Within PBE, HfMoSi (Pnma) is found to have a density of states within about 0.4 eV of the Fermi energy of 0.444 states/eV per atom.
Within r2SCAN, selenium on the arsenic site in Ga₄AsBi₃ (Amm2) (sublattice concentration 1/4) is found to have a density of states within about 0.4 eV of the Fermi energy of 0.133 states/eV per atom.
Within RPBE, ordered Hf₀.₂Zr₀.₂Ti₀.₆N (Imm2) is found to have a density of states within about 0.4 eV of the Fermi energy of 0.442 states/eV per atom and a formation energy referenced to the Immm phases of HfZr₄N₅ and HfTi₄N₅ of 25.58 meV per atom.
Within PBE, iodine on the selenium site in a sheet of SnSeTe (with 8.33% iodine) is found to have a density of states within about 0.4 eV of the Fermi energy of 0.328 states/eV per atom.
Tin on the indium site in ordered NiAl₀.₇₅In₀.₂₅ (Im-3m) (sublattice concentration 1/4) was studied in LAK, where its density of states within about 0.4 eV of the Fermi energy equals 0.454 states/eV per atom.
Within PBEsol, aluminum on the silicon site (site 1 of 2) in 6R-CaSi₂ (R-3m) (sublattice concentration 1/16) is found to have a density of states within about 0.4 eV of the Fermi energy of 0.196 states/eV per atom.
Within r2SCAN, a neutral aluminum vacancy defect in RhAl₂ (P4/mmm) (supercell size: 24 atoms) is found to have a density of states within about 0.4 eV of the Fermi energy of 0.321 states/eV per atom.
Within LDA, a neutral Ti vacancy in HfTiS2Se2 (P2/m) (24-atom cell) is found to have a density of states within about 0.4 eV of the Fermi energy of 0.445 states/eV per atom.